Calculated properties

Compound, Case, Method, Remark, "H(298 K) − ΣH(free reactants, 298 K) [kJ/mol]"
encounter complex in the gas-phase protolytic reaction of Ti(OH)Br3 with H2O yielding Ti(OH)2Br2 and HBr, spin multiplicity 1, ωB97M-V//ωB97X-D3(BJ), not checked against measurements, -37.2
the reactant complex of the gas-phase abstraction Hf(CH3O)4 + F → Hf(CH3O)3(HCHO) + HF, doublet, PBE0-D3(BJ)//ωB97X-D3(BJ), not checked against measurements, -221.9
encounter complex in the gas-phase protolytic reaction of W(OH)F5 with H2O yielding W(OH)2F4 and HF, spin multiplicity 1, PW6B95-D3(BJ)//ωB97X-D3(BJ), not checked against measurements, -42.7
intermediate of the gas-phase ligand exchange Ti(N(CH3)2)2Cl2 + Al(CH3)3 → Ti(N(CH3)2)2(CH3)Cl + Al(CH3)2Cl, "spin multiplicity 1, containing both the breaking and the forming bonds", r²SCAN-D4//ωB97X-D3(BJ), not checked against measurements, -27.0
reactant adduct in the vapor-phase ligand-exchange step W(CH3)3F3 + Al(CH3)3 → W(CH3)4F2 + Al(CH3)2F, spin multiplicity 1, PBE0-D3(BJ)//ωB97X-D3(BJ), not checked against measurements, -53.4
intermediate of the gas-phase oxidative addition Ir(hfac)(CO) + CH4 → IrH(hfac)(CH3)(CO), "singlet, with both the old and the new bonds; hfac: hexafluoroacetylacetonate", PW6B95-D3(BJ)//ωB97X-D3(BJ), not checked against measurements, -87.7
reactant complex of the gas-phase reaction Ru(cyclo[CHCHCHCHN])(EtCp) + Si(O)(OSiH3)3 → Ru(cyclo[C(CHCH3)CHCHCHCH])(cyclo[CHCHCHCHN]) + Si(OH)(OSiH3)3, "doublet; second reactant: a molecular model of a non-bridging oxygen, which is an Si-O radical; surface modeled: silica", r²SCAN-D4//ωB97X-D3(BJ), not checked against measurements, -135.6
the product complex of the gas-phase ligand exchange MoO2(acac)2 + Al(CH3)3 → MoO2(acac)(CH3) + Al(acac)(CH3)2, singlet; acac: acetylacetonate, PW6B95-D3(BJ)//ωB97X-D3(BJ), not checked against measurements, -170.8